NbPd₂ intermetallic (Immm, no. 71) by SCAN → computed band gap 0.00 eV